Computed values

With GGA-PBE, we obtain for In2AlAs2Sb in I-4m2 a lowest optical phonon at the zone centre (negative if imaginary) of 40.98 cm⁻¹. Calculations on cubic RbSnBr$_{3}$ (rubidium tin bromide) in Pm$\bar{3}$m (biaxial ε$_{∥}$ = -0.5%, (111) plane) with PET-MAD-S 1.6+D3(BJ) (machine-learned potential) yield an energy relative to the unstrained cell of 0.131 meV/atom and a mean in-plane stress, positive in tension of -0.111 GPa. With HSE06@PBE, we obtain for tetragonal ordered Cd$_{0.5}$Zn$_{0.5}$Te in P$\bar{4}$m2 (-1.6% uniaxial strain parallel to [001]) a calculated smallest direct gap of 1.492 eV. With GGA-PBEsol, we obtain for tetragonal NbHfPb$_{2}$O$_{6}$ in I4mm a density of 9.490 g/cm³, a mean distance to the nearest neighbour of 2.133 Å, a lattice constant a of 5.789 Å, a lattice constant c of 8.163 Å and a mean distance from the Nb site to its 6 nearest neighbours of 2.010 Å. Calculations on CdZrO3 in R3c (-0.5% biaxial strain in the (10-10) plane) with GGA-PBEsol yield a volume of 13 Å³/atom. With GFN1-xTB (tight binding), we obtain for monoclinic GeSi$_{2}$N$_{4}$ in Pm a calculated band gap of 3.7 eV. With PBE+D3(BJ), we obtain for In3GaTe2Se2 in Cm (-1.5% uniaxial strain along [100]) a lattice constant a of 17.00 Å, a lattice constant b of 4.108 Å, a lattice constant c of 7.131 Å, a density of 5.585 g/cm³, a mean distance to the nearest neighbour of 2.651 Å and a shortest distance from Te to its first shell of neighbours of 2.692 Å. Calculations on AlP3N4 in Pmm2 with LDA yield a volume of 11 Å³/atom. With RPBE, we obtain for trigonal Mn$_{2}$MgTe$_{3}$ in P$\bar{3}$m1 a calculated smallest direct gap of 0.676 eV. With GGA-PBE, we obtain for orthorhombic ordered InAs$_{0.5}$Sb$_{0.5}$ in Pmn2$_{1}$ a lattice constant a of 4.534 Å, a lattice constant b of 9.081 Å, a lattice constant c of 6.395 Å, a density of 5.378 g/cm³ and a mean distance to the nearest neighbour of 2.724 Å. Calculations on monoclinic Al$_{4}$CdO$_{7}$ in C2/c (-1.2% uniaxial strain parallel to [100]) with rSCAN yield a volume of 12 Å³/atom. Calculations on alpha-PbMgNa$_{2}$ with LDA (remark: doubtful: it includes the strain energy of another functional's geometry) yield a formation energy of -0.2 eV/atom.